* crystalline Pd3Ir on top of a-Al2O3, interfacial oxygen 4.5 nm⁻²: r²SCAN (remark: a learned potential made the glass) work function of the parted electrode 6.024 eV, unrelaxed work of separation 1.542 J/m²
* Nb(110) on K-ended KMgF3(001) (cubic perovskite structure): r2SCAN+rVV10 with HSE06 band edges (remark: the interface didn't stay intact) electron barrier 3.05 eV
* Se in place of Si at the interface of NiSi(010) on Si(001), 1.69×10¹⁴ per cm²: r²SCAN (remark: a lone dopant may differ; an idealized interface; this method failed its lab check) segregation energy (from the interior of Si) -1.39 eV, segregation energy (from the interior of NiSi) -1.40 eV, partition energy (inside NiSi less inside Si) 0.01 eV, shift of the electron barrier (doped less clean) -0.24 eV
* Ni (001)/ζ-Fe2N-structured Mo2C (101) stack: r2SCAN+rVV10 spacing 1.57 Å
* orthorhombic Cu3Al (100)/hexagonal Ta5N6 (0001) stack: r2SCAN+rVV10 work of separation 2.65 J/m², shortest distance across 2.48 Å, contact potential 0.96 eV
* P3121 BiPO4(0001) on Fd-3m ZnAl2S4(111): r2SCAN+rVV10 work of separation 1.34 J/m², shortest distance across 1.74 Å, interface dipole 0.64 eV
* AgTi on top of a-ZrO2: r2SCAN with HSE06 band edges (remark: a learned potential made the glass; doubtful) hole barrier 4.083 eV
* orthorhombic CaSc2O4 (100) on a monoclinic AlNbO4 (001) substrate: r2SCAN+rVV10 with HSE06 band edges valence offset (film less substrate) 1.93 eV, conduction offset (film less substrate) 2.01 eV
* Fm-3m Al(111) on Fm-3m Na2Se(111): r2SCAN+rVV10 with HSE06 band edges (remark: this method failed a lab check: a barrier's change between two metals on one substrate) electron barrier 0.94 eV, hole barrier 2.01 eV
* In0.1875Ga0.8125As0.75Sb0.25/InGaAs (6.25% In) heterojunction, (001) orientation, at the in-plane lattice constant of GaAs: HSE06 + spin-orbit coupling electron barrier from the first layer into the second 0.036 eV, hole barrier from the first layer into the second 0.430 eV, calculated first layer's gap 0.726 eV, calculated second layer's gap 1.191 eV
* cubic Ge (110) on a cubic GaAs (110) substrate: r2SCAN+rVV10 (remark: this method missed its lab check) conduction offset (film less substrate) 0.01 eV [experimental value: the interface of Ge with GaAs: conduction band offset = 0.268 eV (GaAs's edge is the higher, 300 K)]
* crystalline W3ZrC4 on top of a-ZrO2, interfacial oxygen 4.5 nm⁻²: r²SCAN (remark: a learned potential made the glass) work function of the parted electrode 4.948 eV
* hexagonal Si3N4 (10-10) on a cubic BeS (110) substrate: r2SCAN+rVV10 with HSE06 band edges valence offset (film less substrate) -0.19 eV, conduction offset (film less substrate) 1.52 eV
* K0.5Ag0.5Ta0.5Nb0.5O3/YScO3 heterojunction, (001) orientation, at the in-plane lattice constant of SrTiO3: a dielectric-dependent hybrid + spin-orbit coupling hole barrier from the first layer into the second 0.501 eV, calculated first layer's gap 2.999 eV, calculated second layer's gap 6.835 eV
* CaAg/3C-SiC (001) interface: r2SCAN with HSE06 band edges (remark: this method failed its lab check) electron barrier 0.52 eV, hole barrier 1.70 eV
* cubic LaSn3 (110)/monoclinic As2Se3 (010) stack: r2SCAN+rVV10 shortest distance across 2.81 Å, interface dipole -1.35 eV